| formula | space group | theory | volume [Å³/atom] |
|---|---|---|---|
| Al1 Be3 Cu1 O5 | No. 156 | r²SCAN | 8.0 |
| Mg2 Os4 Si5 | No. 72 | r²SCAN | 14.2 |
| C4 Sc3 | No. 87 | PBEsol | 11.8 |
| Rh1 Sb1 Te1 | No. 198 | r²SCAN | 22.4 |
| S1 Sb2 Se2 | No. 186 | r²SCAN+rVV10 | 26.3 |
| Bi1 O2 Rb1 | No. 15 | r²SCAN | 21.4 |
| RbTl3Cu4O4 | Cm | r²SCAN+U | 19.7 |
| MgCdO2 | R-3m | r²SCAN | 11.2 |
| Be1 N2 Ti1 | No. 156 | r²SCAN | 8.8 |
| Cs2NiSe16 | P42/nbc | r²SCAN+rVV10 | 29.1 |
| Bi1 O3 Y1 | No. 129 | r²SCAN+rVV10 | 15.5 |
| Zn3Be2S5 | P21 | HSE06 | 17.5 |
| C1 N4 Nb2 Ti3 | No. 166 | r²SCAN | 10.1 |
| KB3Se5 | P21 | r²SCAN+rVV10 | 23.8 |
| C1 Si3 | No. 115 | r²SCAN | 14.7 |
| Cs1 O8 S2 Sb1 | No. 147 | rev-vdW-DF2 | 16.8 |
| Ge1 La1 O6 Sb1 | No. 149 | r²SCAN | 13.3 |
| Si4 Ti1 V1 | No. 22 | r²SCAN | 13.2 |
| B1 Cu1 F5 | No. 2 | r²SCAN+U+rVV10 | 11.6 |
| Br4 Ca3 Sn1 Te2 | No. 160 | HSE06+D3 | 31.1 |
| Bi11 La13 O24 Se12 | No. 38 | HSE06 | 19.4 |
| Zr6S | F222 | r²SCAN | 21.7 |
| H1 Pt1 Sc1 | No. 123 | PBEsol | 12.4 |
| La1 Pt2 Sr7 | No. 5 | r²SCAN | 45.2 |